Calculated properties

At the r²SCAN on HSE06 geometries level, a fluorine–yttrium defect pair (F_O–Y_Zr) in monoclinic ZrO2 (P21/c) (charge -1, spin 1/2, on the O site with 3 Zr at a mean 2.09 Å, about C1 symmetry, nucleus: Zr with 7 O at 2.06 to 2.25 Å, 3.4 Å from the atom with the most spin) (remark: hardly checked against measurements for such a metal; much of the isotropic part may be the PAW potential's error; the isotropic part is numerically unsure by about 3 MHz; the orbital term is left out, and may be large; the isotropic part lacks core polarization; in a test radical the isotropic part was over 25% off the all-electron value) shows an isotropic hyperfine parameter a for zirconium-91 of -1.65 MHz.

According to r²SCAN, a native nitrogen interstitial (N_i) in AlN (charge +3, Cs symmetry, local vibrational mode: the only one, mainly a stretch of N-N) has a harmonic vibrational frequency of 2124 cm⁻¹, a ν̃_harm (¹⁴N → ¹⁵N at the defect's N) of 2090 cm⁻¹ and a harmonic frequency with ¹⁵N substituted for ¹⁴N at an N site 1.13 Å from the defect N atom of 2087 cm⁻¹.

At the r²SCAN level, an extra Nb atom in amorphous Si3N4 (charge 0, mean over cells' lowest sites) (remark: not checked against measurements; a learned potential made the glass; the guest binds to a flaw of the glass in some cells) shows a dissolution energy relative to bulk Nb of 1.28 eV and a solution energy relative to an isolated Nb atom of -5.14 eV.

At the ωB97M-V//r²SCAN+rVV10 level, the reaction Hf* + 4 F* + 2 Ga(NMe2)3(g) → Hf vacancy + HfF2(NMe2)2(g) + 2 GaF(NMe2)2(g) at a top Hf atom (originally bonded to 6 F) on HfF4(-111) (1.78 nm² cell) (remark: r2SCAN+rVV10 missed its lab check on which materials etch) shows an overall ΔE per removed atom of 3.80 eV.

At the r²SCAN+rVV10//rev-vdW-DF2 level, the reaction Ru(CH2CHCH2)2(cod)* → Ru(CH2CHCH2)2* + cod* on Ru(0001) precovered with 7.5 O per nm² (1.59 nm² cell, cod: 1,5-cyclooctadiene) (remark: the same calculation in rev-vdW-DF2 missed its lab check on clean surfaces' barriers) shows a forward barrier Ea,fwd, referenced to the adsorbed reactant of 1.63 eV and a transition-state energy relative to the gas-phase reactant of -0.27 eV.

According to PBEsol on rescaled r²SCAN geometries, a free-standing wire, 2.05 nm across and running along [110], of cubic Au (Fm-3m) (55 atoms per period) has a N(EF) of 0.298 states/(eV atom).

At the RPBE at r²SCAN's lattice level, a silicon–silicon defect pair (Si_C–Si_C) in 4H-SiC (4H polytype, charge +2, Cs symmetry, local vibrational mode: the highest of 3, in a phonon gap) (remark: its lab check passed, but had no case like this) shows a harmonic vibrational frequency of 655 cm⁻¹.

At the ωB97M(2) with measured sublimation enthalpies and rev-vdW-DF2's formation energy of the solid level, the reaction Sc(Me-amd)Cp2(g) + 4 Al(CH3)3(g) → Al3Sc(s) + AlCp(g) + 19/2 C2H4(g) + 2 HCN(g) + 5 H2(g) (Me-amd: N,N'-dimethylacetamidinate) (remark: the same calculation in ωB97M-V missed its lab check) shows a reaction enthalpy at 298 K of 12.51 eV.

According to r²SCAN+rVV10//rev-vdW-DF2, atomic H on Rh(111) pre-covered by 1,1,1,5,5,5-hexafluoropentane-2,4-dionate at 1.9 per nm² (1.57 nm² cell, hfac: hexafluoroacetylacetonate) (remark: the same calculation in rev-vdW-DF2 missed its lab check on clean surfaces; the slab's lower magnetic state isn't used; the clean surface's cell may differ in width) has a shift in adsorption energy vs. the clean surface (positive if weaker) of 0.08 eV.

According to LAK on r²SCAN geometries, a Zn atom (bonded to 3 O and 1 H; to 4 O without the defect; 1.59 Å from the defect) at an O vacancy holding one H (charge -1; as H on metal; the missing O was bonded to 1 In, 1 Ga and 2 Zn; nearest metals Zn at 1.6 Å, Ga at 1.7 Å, Zn at 2.0 Å, In at 2.6 Å and Zn at 3.2 Å) in amorphous mixed oxide of indium, gallium and zinc in the atomic proportions 4:2:3 (remark: such values missed their lab check; a learned potential made the glass; it may ionize in a larger cell; metals trap two of the electrons, and in HSE06 such forms are almost never as stable as charge +1) has a zinc-67 quadrupolar coupling C_Q of 13.5 MHz.

According to r²SCAN+rVV10, the band of the skeletal bend at C bonded to Mo and O (mixed with the skeletal bend at Mo bonded to five C and four Cu; the 2nd highest in wavenumber of 3 such; 4 modes per cell) at the reacting site after the step Mo(CO)6 → Mo(CO)5* + CO* on bare Cu(111) (0.9 nm² cell) (remark: such values missed their lab check in r2SCAN+rVV10; the product may have lower forms) has a mean harmonic wavenumber weighted by IR intensity of 476 cm⁻¹.

At the GGA-PBEsol level, Pd_5/θ-TaN(0001) with 1 ML NH occupying the next N sites (unreacted with the surface) (remark: the same calculation in r2SCAN+rVV10 missed its lab check; a lower flat form between the capping groups may have been missed; an idealized termination) shows an E(heaped or upright) − E(flat-lying) of -1.74 eV.